Computed values

Calculations on one Mn atom adsorbed on the Cu(100) slab with an applied equibiaxial tensile strain of 1.5% with transition-state theory on PBEsol with r²SCAN+rVV10's prefactor (remark: not checked against measurements) yield a rate per path of hopping in the easiest direction (25 °C) of 2800 s⁻¹, a rate per path of hopping in the easiest direction (100 °C) of 190000 s⁻¹, a rate per path of hopping in the easiest direction (250 °C) of 2.2e+07 s⁻¹ and a rate per path of hopping in the easiest direction (400 °C) of 3.2e+08 s⁻¹.
With rev-vdW-DF2, we obtain for a 5-atom Pt cluster on monolayer MoTe2 (unreacted with the surface) (remark: the same calculation in r2SCAN+rVV10 missed its lab check) an energy of the heaped or upright form less the flat-lying form of -0.70 eV.
Calculations on substitutional S on a Mo site at the tetragonal MoSi2(110)/β-Si3N4(0001) coincidence interface (one solute per 0.53 nm² of interface, lattice-matched at 3:1 surface cells with a 29.9° twist, mismatch strain of 3.1% and 2.8% taken up by Si3N4) with RPBE (remark: the same calculation in r2SCAN missed its lab check; an idealized interface, with no sites tried inside the Si3N4; the fracture surfaces are metastable; includes a transfer of charge that parted faces wouldn't have) yield a Rice-Wang change in the work of separation per solute atom (negative if embrittling) (solute on the Si3N4 fracture surface) of 0.32 eV.
Calculations on polar orthorhombic Hf0.5Zr0.5O2 (space group 29) with cation-site Gd at 12.5% and compensating O vacancies on 3.12% of the O sublattice ((001) film, biaxial strain ε = +2%, one Hf14Zr14Gd4O62 quasirandom cell, lowest-lying unconstrained +P to −P path found, 32 f.u.) with r²SCAN+rVV10 (remark: not checked against measurements) yield a switching barrier of 30.0 meV per formula unit.
With r²SCAN+rVV10, we obtain for initially bare tetragonal SrTiO3(001), SrO-ended, after adsorbing 14.9 HF per nm² (1.21 nm² cell) (remark: a rebuilt layer, which a real surface needn't reach) a shift of the vacuum level from the unmodified surface (against the potential deep in the slab) of 3.10 eV.
With PBEsol ΔSCF on HSE06 geometries, we obtain for an O atom (bonded to 1 Si at 1.68 Å and 2 Hf at 2.15 to 2.40 Å; bonded to the added Si; 1.3 Å into the amorphous HfO2 from the interface) at an In dangling bond (backed by two As and one O) with Si in place of the In (charge +1; spin moment 1 μB; 0.1 Å into the InAs from the interface) in a stack of In-terminated InAs(001) capped with HfO2 (remark: atoms' shifts narrowly missed their lab check; one small model of the interface; the mean of any spin-split line) a core-level O 1s binding-energy shift (relative to the same atom without the defect) of 1.28 eV.
With r²SCAN+rVV10 on rescaled rev-vdW-DF2 geometries, we obtain for Ga in place of one Al atom 2.9 Å below the Al-terminated NiAl(100) surface (remark: the same calculation in rev-vdW-DF2 missed its lab check on pure metals) a segregation energy (from the like site 5.7 Å deep, negative if this site is favored) of 0.01 eV.
With transition-state theory on r²SCAN+rVV10, we obtain for one H atom on free-standing monolayer 1H-MoS2 with two S vacancies, one in each face and as close as they can be (remark: not checked against measurements; only between two bound sites, not for getting free; leaving the opening costs more; rough, by a factor of ten or more; no tunnelling) a log10 of the rate of crossing the barrier through the sheet in s⁻¹ (from where it lands, 25 °C) of 6.4, a log10 of the prefactor for crossing the barrier through the sheet in s⁻¹ (from where it lands, 25 °C) of 12.3, a log10 of the rate of crossing the barrier through the sheet in s⁻¹ (from where it lands, 400 °C) of 10.2 and a log10 of the prefactor for crossing the barrier through the sheet in s⁻¹ (from where it lands, 400 °C) of 12.8.
Calculations on Pd on Ti's site in tetragonal BaTiO3 [P4mm] with DD-RSH-CAM (remark: the perfect host is probably unstable at 0 K; a further charge may be stable) yield a highest stable charge of 0.00 e.
Calculations on interstitial P in WC [P-6m2] (most stable site, P taken from P2 gas) with r²SCAN+rVV10 on rescaled r²SCAN geometries (remark: not checked against measurements; the small cell strains the interstitial, raising its energy) yield a solution energy (without zero-point energy) of 4.92 eV and a solution energy (with zero-point energy from r2SCAN) of 4.98 eV.
With r²SCAN+rVV10//rev-vdW-DF2, we obtain for CH3OH adsorbed on Ir(211) precovered with hexafluoroacetylacetonate at 1.6 per nm² (1.82 nm² cell, hfac: hexafluoroacetylacetonate) (remark: the same calculation in rev-vdW-DF2 missed its lab check on clean surfaces; the clean surface's cell may differ in width) a change in adsorption energy from the clean surface (positive if weaker) of -0.64 eV.
With r²SCAN+rVV10//rev-vdW-DF2, we obtain for Rh(hfac)(CO)2 adsorbed on Rh(211) precovered with 10.1 H per nm² (1.78 nm² cell, hfac: hexafluoroacetylacetonate) (remark: the same calculation in rev-vdW-DF2 missed its lab check on clean surfaces; the slab's lower magnetic state isn't used; it binds differently on the clean surface) a change in adsorption energy from the clean surface (positive if weaker) of 0.80 eV.
Calculations on the reaction Zr(CH3O)(MeCp)2(CH3)(g) + 2 SiH2Cl2(g) → ZrSi2(s) + MeCpH(g) + cyclo[C(CH2)CHCHCHCH](g) + 1/2 C2H4(g) + HCHO(g) + H2(g) + 4 HCl(g) (MeCpH: 1-methylcyclopentadiene) with optB88-vdW//rev-vdW-DF2 (remark: this method missed its lab check, putting depositions too far uphill) yield an electronic reaction energy of 7.88 eV, a reaction free energy with each gas at 1 bar (200 °C) of 3.87 eV, a reaction free energy with each gas at 1 bar (300 °C) of 3.14 eV and a reaction free energy with each gas at 1 bar (400 °C) of 2.41 eV.
With r²SCAN+rVV10, we obtain for the reaction O-InEt2* + H2O → O-InEt(OH)* + C2H6 (co-reactant's ligand exchange; following O-H* + InEt3 → O-InEt2* + C2H6; the grafted In is bonded to one O and one OH of the surface) on α-cristobalite SiO2(101) with a single-silanol density of 4.9 nm⁻² (1.63 nm² supercell) (remark: this method missed its lab check on barriers) an activation barrier (from the adsorbed state) of 1.07 eV, a transition-state energy (relative to the separated reactants) of 0.28 eV and a reverse barrier (from the adsorbed products) of 1.01 eV.
Calculations on cleavage of SiHCl3* into SiHCl2* + Cl* on a NiSi2(111) slab terminated by Si and pre-covered by 5.2 CH2CHCH2 per nm² (surface cell area 1.15 nm²) with harmonic transition-state theory on RPBE//rev-vdW-DF2 (remark: the surface itself rearranges; the layer has a lower arrangement that the search missed; the search may have missed a lower arrangement of the layer; the barrier may be too low, as DFT didn't follow the whole path) yield a log10 of the backward rate constant in s⁻¹ (300 °C, per site at unit coverages) of 1.3.
Calculations on the ligand transfer Cl* + CH3COOH → CH3COO* + HCl, which hands CH3COO to a top Mg atom (originally bonded to 5 Cl) on MgCl2(10-14) (1.56 nm² cell) with transition-state theory on RPBE//r²SCAN+rVV10 (remark: r2SCAN+rVV10 missed its lab check on barriers) yield a log10 of the rate of crossing the barrier in s⁻¹ (from the gas at 1 Torr, per free site, 150 °C) of -3.2, a log10 of the rate of crossing the barrier in s⁻¹ (from the gas at 1 Torr, per free site, 250 °C) of -2.4, a log10 of the rate of crossing the barrier in s⁻¹ (from the gas at 1 Torr, per free site, 350 °C) of -1.9, a log10 of the rate constant of crossing the barrier in s⁻¹ (from the adsorbed state, 150 °C) of 2.6, a log10 of the rate constant of crossing the barrier in s⁻¹ (from the adsorbed state, 250 °C) of 4.6 and a log10 of the rate constant of crossing the barrier in s⁻¹ (from the adsorbed state, 350 °C) of 5.9.
Calculations on a 4-atom Nb cluster on bare RuAl(110) (unreacted with the surface) with r²SCAN+rVV10 (remark: this method missed its lab check; the slab's magnetism may be an artefact) yield an energy of the heaped or upright form less the flat-lying form of 2.17 eV.
Calculations on an isolated Zn adatom on single-layer WS2 with transition-state theory on PBEsol with r²SCAN+rVV10's prefactor (remark: the same calculation in r2SCAN+rVV10 missed its lab check on barriers; only a scale, as the barrier is under 3 kT) yield a rate per path of hopping in the easiest direction (25 °C) of 2.2e+11 s⁻¹, a rate per path of hopping in the easiest direction (100 °C) of 2.8e+11 s⁻¹, a rate per path of hopping in the easiest direction (250 °C) of 3.5e+11 s⁻¹ and a rate per path of hopping in the easiest direction (400 °C) of 3.9e+11 s⁻¹.
Calculations on a freestanding 0.39-nm-thick (111)-oriented thin film of cubic TaC [Fm-3m] (3 atomic planes thick, tantalum outermost on each side) with PBEsol on rescaled r²SCAN geometries yield a density of states at the Fermi level of 0.886 states/(eV atom).
With DFT-r2SCAN, we obtain for an O atom (bonded to 1 In, 1 Ga and 1 Zn; 3.22 Å from the defect) at an O vacancy holding two H (charge 0; as two H on metals; the missing O was bonded to 3 In and 1 Zn; nearest metals In at 2.2 Å, Zn at 2.2 Å, In at 2.3 Å, In at 2.5 Å and Ga at 3.2 Å) in amorphous In-Ga-Zn-O (In:Ga:Zn = 4:1:1) (remark: such values missed their lab check; a learned potential made the glass) a quadrupole coupling C_Q of ¹⁷O of 5.07 MHz and a field-gradient asymmetry η of 0.42.
With DFT-HSE06, we obtain for a Rh-for-In substitution in InP (lowest-energy configuration for each charge state) (remark: the spin is unsure) a relaxation volume (charge 0) of -16.3 Å³, a slope of the formation energy with tensile biaxial strain in the (001) plane (charge 0, minimum over orientations) of -2 meV/%, a slope of the formation energy with tensile biaxial strain in the (001) plane (charge 0, maximum over orientations) of 100 meV/%, a slope of the formation energy with tensile strain under uniaxial stress along [110] (charge 0, minimum over orientations) of -1 meV/% and a slope of the formation energy with tensile strain under uniaxial stress along [110] (charge 0, maximum over orientations) of 49 meV/%.
Calculations on a germanium dangling bond back-bonded to three germanium atoms near the interface of Al2O3 with Ge(001) (0.7 Å into the Ge from interface 1, the upper (001) face of Ge against Al2O3, total charge 0, reaction: Ge-H + H′2 → Ge-H′ + HH′) with HISS (remark: one path at one site in one model; an end point may not be fully relaxed; more than one step, with one saddle converged; the path dips below its start; HSE06 and r2SCAN have different tops; not checked against measurements) yield a forward barrier of 0.29 eV.
With DFT-r2SCAN, we obtain for a Zn atom (bonded to 5 O; 2.61 Å from the defect) at interstitial H (charge +1; as a hydroxyl; nearest metals Zn at 2.4 Å, Ga at 2.6 Å, Zn at 2.6 Å, Zn at 2.7 Å and In at 2.8 Å) in amorphous In-Ga-Zn-O (In:Ga:Zn = 5:1:6) (remark: not checked against measurements; a learned potential made the glass; without the cell's charged background, about 0.2 eV higher per unit of positive charge; with the core hole its sign may differ) an initial-state Zn 1s binding-energy shift (relative to its element's mean in the defect-free film) of 0.08 eV and an initial-state Zn 1s binding-energy shift (relative to the same atom without the defect) of 0.04 eV.
Calculations on COOH on O-precovered Ru(0001) (9.8 O/nm²) (surface cell area 1.02 nm²) with optB88-vdW//rev-vdW-DF2 (remark: the same calculation in rev-vdW-DF2 missed its lab check on clean surfaces) yield a formation energy (against H2O(g), CH4(g) and H2(g)) of 1.37 eV and a change in adsorption energy from the clean surface (positive if weaker) of 0.41 eV.
Calculations on Si-doped wurtzite Zn0.67Mg0.33O with Si on 2.08% of cation sites and charge-compensating vacancies on 2.08% of cation sites (zero stress, one Zn30Mg16SiO48 special quasirandom structure (SQS), single-domain) with DFT-PBEsol (remark: the same calculation in r2SCAN+rVV10 missed its lab check) yield a piezoelectric constant d33 of 16.1 pm/V, a piezoelectric constant d31 of -7.6 pm/V, a piezoelectric constant d15 of -11.8 pm/V and a piezoelectric constant d33,f of a clamped film (along c) of 8.08 pm/V.
With rev-vdW-DF2, we obtain for the band of the N-C stretch of CH2 bonded to C and N (mixed with the N-C stretch of CH3 bonded to N; the higher in wavenumber of 2 such; 3 modes per cell) at the reacting site after the step N-H* + Hf(NEtMe)4 → N-Hf(NEtMe)3* + HNEtMe on β-Si3N4(0001) (NH2: 6.0 nm⁻², NH: 6.0 nm⁻²) (cell area 1.5 nm²) (remark: not checked against measurements; the product may have lower forms) an infrared intensity (per cell, field normal to the surface) of 10 km/mol.
With r²SCAN-D4//ωB97X-D3(BJ), we obtain for the gas-phase ion-pair formation e⁻ + Sc(OEt)3 → Sc(OEt)2⁺ + OEt⁻ + e⁻ (remark: not checked against measurements) a thermochemical threshold energy at 0 K of 8.66 eV.
Calculations on the intermediate in the aqueous cleavage of the Si-F bond of Si(OH)3-F by water (no further explicit waters, etchant at 1 mol/L, associative path; at this point: adduct) with ωB97M-V/SMD//B3LYP-D4 yield a Si-F Wiberg bond order (bond to the leaving group) of 0.54, an intrinsic atomic orbital charge on the central Si of 1.95 e and an intrinsic atomic orbital charge on the leaving F of -0.63 e.
With PBEsol ΔSCF on HSE06 geometries, we obtain for an O atom (bonded to 4 Al at 1.82 to 2.04 Å; 4.3 Å from the defect's centre; 5.4 Å into the amorphous Al2O3 from the interface) at an O vacancy (charge +2; 3.7 Å into the amorphous Al2O3 from the interface) in a stack of Al2O3 on SiO2 (both amorphous) (remark: atoms' shifts narrowly missed their lab check; one small model of the interface; includes a wider rearrangement of the stack) a core-level O 1s binding-energy shift (relative to the same atom without the defect) of 1.33 eV, an initial-state part of the O 1s shift (relative to the same atom without the defect) of 1.47 eV and a final-state (screening) part of the O 1s shift (relative to the same atom without the defect) of -0.14 eV.
With PBEsol ΔSCF on r²SCAN+rVV10 geometries, we obtain for a surface Mg atom (bonded to 5 O, and to N of the adsorbate; 0.1 Å above the adsorbate-free surface's top heavy atom; Mg-O 2.03 to 2.31 Å, Mg-adsorbate N 2.45 Å) beside intact adsorbed W(NtBu)2(NMe2)2 on clean MgO(100) surface (surface coverage 0.57 nm⁻²) (remark: its lab check passed, but had no case like this; its calibration, in a metal, may not carry over) a core-level Mg 2p3/2 binding energy (from the vacuum level of the adsorbate-free surface, calibrated to one measured line) of 53.62 eV.
Calculations on the reaction Cu(P(CH3)3)(acac)(g) + 3/2 [Al(N(CH3)2)3]2(g) → CuAl2(s) + Al(N(CH3)2)2(acac)(g) + P(CH3)3(g) + 7/2 HN(CH3)2(g) + 7/2 CH3NCH2(g) (acac: acetylacetonate) with RPBE//rev-vdW-DF2 (remark: this method missed its lab check, putting depositions too far uphill) yield an electronic reaction energy of 3.21 eV, a reaction free energy with each gas at 1 bar (200 °C) of -2.50 eV, a reaction free energy with each gas at 1 bar (300 °C) of -3.59 eV and a reaction free energy with each gas at 1 bar (400 °C) of -4.67 eV.
With HSE06 at r²SCAN's lattice, we obtain for a Mg–O defect pair (Mg_Ga–O_P) in GaP (Cs-symmetric defect, net charge -2) a mean distance from O to 2 Ga neighbours (for the defect's O, 64-site cell, one k-point) of 1.897 Å and a bond length Mg-O (at the defect, 64-site cell, one k-point) of 2.001 Å.